Calculated properties

Crystal; Symmetry; Case; Method; Work function Φ [eV]
Sc2CuAs (101) surface; Cmcm, #63; -; DFT-r2SCAN; 3.82
Y3SnN (21-30) surface; P63/mmc, #194; -; DFT-r2SCAN; 3.55
Ca2Ti4O7 (110) surface; I4/mmm, #139; -; DFT-r2SCAN; 3.02
Rh2TlAl (001) surface; P4/mmm, #123; -; DFT-r2SCAN; 3.92
Pd3PbSn5 (102) surface; P4/nmm, #129; -; DFT-r2SCAN; 4.26
AcGe3; I4/mmm; (101) surface; DFT-r2SCAN; 4.10
L21 Pd2MnAl (331) surface; -; -; DFT-r2SCAN; 4.31
GdBe2Ge2 (105) surface; I4/mmm, #139; -; DFT-r2SCAN; 3.82
Ti3Ta2Ir3O (0001) surface; P63/mcm, #193; -; DFT-PBEsol; 4.21
ZrSb3 (001) surface; P21/m, #11; -; r2SCAN+D3; 4.33
NaLiNb2Te4 (001) surface; C2/m, #12; -; r2SCAN+rVV10; 2.13
Ta20C19 (40-1) surface; C2/m, #12; -; DFT-r2SCAN; 3.56